First-principles data

* am-InGaZnO4, O atom (bonded to 1 In and 2 Ga at 1.82 to 2.18 Å), no defects, quench #6: r²SCAN with semicore states (remark: such values missed their lab check; a learned potential made the glass) nuclear quadrupole coupling constant C_Q of ¹⁷O 4.99 MHz
* clean Cu(111), reaction Mo(NtBu)2(NMe2)2 → Mo(NtBu)(NMe2)2* + NtBu* (Mo(NtBu)2(NMe2)2 = bis(tert-butylimido)bis(dimethylamido)molybdenum), 1.48 nm² supercell: rev-vdW-DF2//r²SCAN+rVV10 (remark: r2SCAN+rVV10 missed its lab check on barriers) activation barrier from the adsorbed state 1.17 eV, TS energy relative to separated reactants -0.06 eV
* third transition state in the aqueous cleavage of the Si-Ge bond of SiH(OH)2-GeH3 (a cluster model of SiGe) by F⁻, 3 further explicit waters, etchant at 1 mol/L, associative path; at this point: H transfer: B3LYP-D4/C-PCM Si–Ge(leaving group) distance 4.171 Å, imag. freq. (abs. value) 1334 cm-1
* zinc-blende GeSi [F-43m], Fe on Ge's site, ordered model, neutral, 1e20 defects/cm³, 300 K, relaxation-time approximation: HSE06 (partly with r²SCAN force constants) + T-matrix and Boltzmann transport (remark: the same calculation in r2SCAN missed its lab check; from a small supercell, whose images affect the defect strongly; the real, disordered material conducts heat much less well) frequency below which phonons carry 50% of the heat 1.9 THz, Λ_ph at 50% cumulative κ_ph 770 nm